Calculated properties

The (100) surface of LaNiRhSn2 [P4/nmm] (6.6 Å film) was studied in r2SCAN, where its work function equals 3.9 eV.

Within PBEsol, the (001) surface of LiO2 [Pa-3] (9.6 Å film) is found to have a work function of 5.4 eV.

Within HISS, the (10-10) Bi2AuMg6 surface [P-62m, No. 189] (slab thickness = 19.8 Å) (remark: doubtful) is found to have a work function of 3.8 eV.

the (100) In5Ir2Ba surface [Immm, No. 71] (slab thickness = 4.3 Å) was studied in PBEsol, where its work function equals 3.3 eV.

A (11-20) slab of Mo2C (molybdenum hemicarbide) [R-3m, No. 166] (slab thickness = 7.4 Å) was studied in r2SCAN+SOC, where its work function equals 4.0 eV. In the lab, Mo2C (phase not stated) shows a work function of 4.74 eV.

Within PBEsol, the (11-20) Ga3ZnCo4 surface [R-3m, No. 166] (slab thickness = 8.0 Å) is found to have a work function of 4.9 eV.

Within PBEsol, the (100) ZnSc2 surface [I4/mmm, No. 139] (slab thickness = 6.5 Å) is found to have a work function of 3.3 eV.

Within LDA, the (10-10) In2AgSc3 surface [P-3m1, No. 164] (slab thickness = 8.5 Å) is found to have a work function of 3.4 eV.

the (100) MnWTa2 surface [Pmma, No. 51] (slab thickness = 8.9 Å) was studied in BEEF-vdW, where its work function equals 4.8 eV.

A (001) film of La2SnO (about 9 Å thick (on the ordered crystal's own axes), with Lu for the outermost La) was studied in HSE06 (remark: doubtful), where its work function equals 4.0 eV.

the (100) AuPd3 surface [I4/mmm, No. 139] (slab thickness = 5.9 Å) was studied in LDA, where its work function equals 5.7 eV.

the (010) Zn3Cu2 surface [Fdd2, No. 43] (slab thickness = 9.2 Å) was studied in PBEsol, where its work function equals 4.5 eV.

A (101)-oriented film of Cu3Ag2 (thickness ~8 Å, Ir replacing the outermost Ag atoms) was studied in HSE06, where its work function equals 4.8 eV.

A (100)-oriented film of CuAgBaSb2 (~7 Å thick, indexed on the ordered crystal's axes, outermost Cu replaced by Co) was studied in PBEsol, where its work function equals 3.7 eV.

the (100) RuV7 surface [I4/mmm, No. 139] (slab thickness = 4.2 Å) was studied in PBEsol, where its work function equals 4.7 eV.

Within HSE06, the (11-20) surface of La2PtAl [R3m] (6.8 Å film) is found to have a work function of 3.2 eV.

Within HSE06, a (101)-oriented film of Mo4VSi3 (~11 Å thick, indexed on the ordered crystal's axes, outermost Mo replaced by W) is found to have a work function of 4.4 eV.

Within PBEsol, a (001)-oriented film of SnGaMn (thickness ~12 Å, In replacing the outermost Sn atoms) is found to have a work function of 4.3 eV.

the (110) FeHfScMg surface [P4mm, No. 99] (slab thickness = 6.5 Å) was studied in HSE12+SOC, where its work function equals 3.8 eV.

A (10-10)-oriented film of YLi3As2 (~11 Å thick, indexed on the ordered crystal's axes, outermost Li replaced by In) was studied in HSE06 (remark: doubtful: this k-mesh is coarse for a metal), where its work function equals 4.9 eV.

Within TM, the (100) InAu4 surface [I4/m, No. 87] (slab thickness = 9.9 Å) is found to have a work function of 4.6 eV.

the (100) CuNiLaSi2 surface [P4/nmm, No. 129] (slab thickness = 4.1 Å) was studied in r2SCAN+rVV10, where its work function equals 2.9 eV.

Within LDA, the (001) rock-salt cadmium monoxide surface (slab thickness = 11.8 Å) (remark: doubtful) is found to have a work function of 5.2 eV.

Within PBEsol, the (10-10) surface of YCuPb [P63mc] (7.9 Å film) is found to have a work function of 4.4 eV.